DFT results

LAK on r2SCAN geometries gives an O atom (bonded to 2 Ga and 2 Zn; 3.83 Å from the defect) at an O vacancy holding one H (charge +1; as H on metal; the missing O was bonded to 2 In and 2 Zn; nearest metals In at 2.0 Å, Zn at 2.2 Å, In at 2.2 Å, Zn at 2.3 Å and Ga at 3.4 Å) in a-InGaZnO4 (low density, 5.24 g/cc) (remark: such values missed their lab check; a learned potential made the glass; the sign means little, as η is near 1) a nuclear quadrupole coupling constant C_Q of ¹⁷O of -2.81 MHz.
LAK on r2SCAN geometries gives an O atom (bonded to 2 Ga and 1 Zn; to 2 Ga and 2 Zn without the defect; 3.10 Å from the defect) at an O vacancy (charge 0; the missing O was bonded to 1 In, 1 Ga and 2 Zn; nearest metals Ga at 1.7 Å, Zn at 1.9 Å, Zn at 2.0 Å, In at 2.9 Å and Ga at 3.2 Å) in amorphous In-Ga-Zn oxide (In:Ga:Zn = 4:2:3) (remark: such values missed their lab check; a learned potential made the glass) a nuclear quadrupole coupling constant C_Q of ¹⁷O of 1.92 MHz.
r2SCAN gives an O atom (bonded to 1 In, 1 Ga and 2 Zn at 1.83 to 2.22 Å) in amorphous In-Ga-Zn-O (In:Ga:Zn = 1:1:2) (defect-free, quenched sample 5) (remark: such values missed their lab check; a learned potential made the glass) a nuclear quadrupole coupling constant C_Q of ¹⁷O of -3.00 MHz and an EFG asymmetry parameter η of 0.16.
r2SCAN gives an O atom (bonded to 1 In, 2 Ga and 1 Zn; 3.07 Å from the defect) at interstitial H (charge -1; as a hydroxyl; nearest metals Ga at 2.4 Å, In at 2.6 Å, Zn at 2.7 Å, In at 2.7 Å and In at 2.9 Å) in amorphous In-Ga-Zn-O (In:Ga:Zn = 3:1:2) (remark: such values missed their lab check; a learned potential made the glass; metals trap two of the electrons, and in HSE06 such forms are almost never as stable as charge +1; includes a lasting rearrangement of the glass) a nuclear quadrupole coupling constant C_Q of ¹⁷O of 2.34 MHz and an EFG asymmetry parameter η of 0.61.